First-principles data

crystal; symmetry; system; functional; remark; result
hexagonal palladium(II) selenide; #194; -; vdW-DF2; -; "mean density of states in a window of roughly ±0.2 eV centred on EF 0.605 states/eV per atom; ΔE (vs. R-3m phase) -51.81 meV/atom"
cubic CoIr3; #221; biaxially strained by +2.4% in the (001) plane, cell otherwise fixed; r²SCAN; -; "mean density of states in a window of roughly ±0.2 eV centred on EF 1.500 states/eV per atom; avg. Fermi velocity vF 3.830 10⁵ m/s; elastic strain energy 35.73 meV/atom; avg. in-plane stress (+ = tension) 16.78 GPa"
trigonal Cr2PdSe6; #162; pressurized to 2 GPa; PBEsol+SOC; -; "mean density of states in a window of roughly ±0.2 eV centred on EF 0.490 states/eV per atom; highest spin moment of any atom 2.448 Bohr magnetons; maximum magnitude of the site-projected orbital moment 0.017 Bohr magnetons"
B20 PtAl; #198; -; HSE; -; mean density of states in a window of roughly ±0.2 eV centred on EF 0.161 states/eV per atom
orthorhombic Ti3CoPd2Ge3; #38; -; DFT-LDA; -; mean density of states in a window of roughly ±0.2 eV centred on EF 0.836 states/eV per atom
ErLi2Au3; P4/mmm; -; HSEsol; "not the ground state; doubtful: the run may have ended in a false, metastable or unconverged electronic or spin state"; "mean density of states in a window of roughly ±0.2 eV centred on EF 0.480 states/eV per atom; DOS spin polarization near EF -47.93 %; highest spin moment of any atom 2.381 Bohr magnetons"
hexagonal La2PdAs2; #194; pressurized to 1.5 GPa; vdW-DF-cx; -; mean density of states in a window of roughly ±0.2 eV centred on EF 0.213 states/eV per atom
cubic MoAu3Te4; #215; -; HSE; -; "mean density of states in a window of roughly ±0.2 eV centred on EF 0.248 states/eV per atom; DOS spin polarization near EF 99.80 %; highest spin moment of any atom 1.020 Bohr magnetons"
monoclinic SrLaGa8; #12; +0.5% isotropic strain within the (001) plane; r²SCAN; -; mean density of states in a window of roughly ±0.2 eV centred on EF 0.269 states/eV per atom
tetragonal MgSc2TiO; #123; with the lattice vectors of MgSc2ZrO; mBEEF; -; mean density of states in a window of roughly ±0.2 eV centred on EF 0.816 states/eV per atom
Zr2S3; C2/m; -0.75% uniaxial strain along [100]; GFN1-xTB (tight binding); -; "mean density of states in a window of roughly ±0.2 eV centred on EF 2.723 states/eV per atom; elastic strain energy 0.161 meV/atom; uniaxial stress σ (positive in tension) -0.440 GPa"
orthorhombic Ir5Au; #65; biaxially strained by +2% in the (100) plane, cell otherwise fixed; r²SCAN; -; "mean density of states in a window of roughly ±0.2 eV centred on EF 1.329 states/eV per atom; elastic strain energy 24.82 meV/atom; avg. in-plane stress (+ = tension) 12.71 GPa"
tetragonal Y4Ni3Pt; #123; -; HSE; -; mean density of states in a window of roughly ±0.2 eV centred on EF 0.407 states/eV per atom
fluorite-type lead dioxide; -; -; r2SCAN+D3(BJ); -; "mean density of states in a window of roughly ±0.2 eV centred on EF 0.254 states/eV per atom; avg. Fermi velocity vF 2.117 10⁵ m/s"
tetragonal CoCuSn; #107; pressurized to 8 GPa; r2SCAN+rVV10; -; "mean density of states in a window of roughly ±0.2 eV centred on EF 0.543 states/eV per atom; avg. Fermi velocity vF 4.362 10⁵ m/s; DOS spin polarization near EF -31.45 %; highest spin moment of any atom 0.918 Bohr magnetons"
Sr2MgAl3; Cm; -; HSE; -; mean density of states in a window of roughly ±0.2 eV centred on EF 0.377 states/eV per atom
cubic RbKNaAuF6; #216; -; PBEsol+SOC; -; mean density of states in a window of roughly ±0.2 eV centred on EF 0.914 states/eV per atom
YRu2Cu3; P6/mmm; -; rev-vdW-DF2; -; mean density of states in a window of roughly ±0.2 eV centred on EF 0.874 states/eV per atom
V2ReS6; Cm; +0.75% uniaxial strain along [010]; r2SCAN+rVV10; -; "mean density of states in a window of roughly ±0.2 eV centred on EF 0.409 states/eV per atom; elastic strain energy 0.577 meV/atom; uniaxial stress σ (positive in tension) 1.475 GPa"
NbIrSi; P-62m; on the lattice of MoIrSi; PBEsol+SOC; -; mean density of states in a window of roughly ±0.2 eV centred on EF 0.881 states/eV per atom
orthorhombic CePt; #63; -; GGA-PBEsol; -; "mean density of states in a window of roughly ±0.2 eV centred on EF 3.065 states/eV per atom; avg. Fermi velocity vF 1.268 10⁵ m/s; DOS spin polarization near EF 46.56 %; highest spin moment of any atom 0.343 Bohr magnetons"
rhombohedral VFe5Al2; #166; -; GGA-PBEsol; doubtful; "mean density of states in a window of roughly ±0.2 eV centred on EF 0.612 states/eV per atom; DOS spin polarization near EF 42.95 %"
Nb7Mo; P4/mmm; -; optB86b-vdW; -; mean density of states in a window of roughly ±0.2 eV centred on EF 1.303 states/eV per atom
monoclinic ClI; #14; -; vdW-DF2; -; mean density of states in a window of roughly ±0.2 eV centred on EF 0.550 states/eV per atom
Au5Pt; P-62m; -; r²SCAN; -; "mean density of states in a window of roughly ±0.2 eV centred on EF 0.309 states/eV per atom; G_VRH 27.48 GPa; Hill Young's modulus EH 78.17 GPa; stiffness matrix element C11 217.8 GPa; stiffness matrix element C12 164.6 GPa; stiffness matrix element C13 133.1 GPa"
orthorhombic RuWO4; #65; -; GGA-PBEsol; -; mean density of states in a window of roughly ±0.2 eV centred on EF 0.464 states/eV per atom
W2Ru5; R-3m; -; HSE; -; mean density of states in a window of roughly ±0.2 eV centred on EF 0.856 states/eV per atom
tetragonal Hf5Ru3; #123; with the lattice vectors of Ti5Ru3; GGA-PBEsol; -; "mean density of states in a window of roughly ±0.2 eV centred on EF 0.539 states/eV per atom; G_VRH 141.1 GPa; Hill Young's modulus EH 372.6 GPa; stiffness matrix element C11 558.9 GPa; stiffness matrix element C12 249.8 GPa; stiffness matrix element C13 257.8 GPa"
tetragonal Au8Ag; #139; -; HSE; -; mean density of states in a window of roughly ±0.2 eV centred on EF 0.210 states/eV per atom
trigonal NiIr2Si2; #164; with the lattice vectors of RuIr2Si2; LDA (VWN); -; mean density of states in a window of roughly ±0.2 eV centred on EF 0.566 states/eV per atom
orthorhombic ZrVW; #74; -; r2SCAN+rVV10; -; mean density of states in a window of roughly ±0.2 eV centred on EF 1.199 states/eV per atom
MgSe2; R-3m; -; DFT-LDA; -; mean density of states in a window of roughly ±0.2 eV centred on EF 0.117 states/eV per atom